Calculated properties

monoclinic ZrO2 in P21/c, N on O's site next to Ti on Zr's site, charge 0, spin 1/2, on the O site with 3 Zr at a mean 2.09 Å, about C1 symmetry, nucleus: Zr with 6 O at 2.05 to 2.25 Å and 1 N at 2.18 Å, 2.18 Å from the atom with the most spin
functional: PBEsol on HSE06 geometries
remark: this charge is never the stable one
spin density integrated over the atom's Voronoi cell: 0.005 electrons

dissociation of adsorbed BBr2 into adsorbed BBr and Br on Mo(111)
functional: RPBE//rev-vdW-DF2
remark: no saddle was found on the path; a reactant or product has no intact minimum; further bonds break past the saddle
energy barrier of the proposed pathway from the adsorbed reactant: 0.00 eV

ferroelectric orthorhombic hafnium oxide, Sr-Sr pair (Sr_{Hf}–Sr_{Hf}), charge 0, spin 1, about C1 symmetry, nucleus: O with 1 O at 2.07 Å and 4 Hf at 2.16 to 2.27 Å, 2.07 Å from the atom with the most spin
functional: PBEsol on HSE06 geometries
remark: the electron may be partly the host's own
a_iso(¹⁷O): -28.7 MHz
axial component of the ¹⁷O hyperfine tensor, (A∥ − A_iso)/2: -26.4 MHz
eQV_zz/h at the ¹⁷O nucleus: -5.08 MHz
spin density integrated over the atom's Voronoi cell: 0.333 electrons

regular C-C bond with added H and OH near the interface of SiO2 on the polar faces of 4H-SiC (model 4), 1.1 Å into the 4H-SiC from interface 1, the Si face, (0001), of 4H-SiC against SiO2
functional: r2SCAN meta-GGA
remark: one site in one model; a lower structure may be missing; not checked against measurements
passivation reaction energy (negative if exothermic) exchanging atoms with H2 molecules and O2 molecules (Fermi level at mid-gap of 4H-SiC): -0.34 eV
passivation reaction energy (negative if exothermic) from H2O (Fermi level at mid-gap of 4H-SiC): 2.14 eV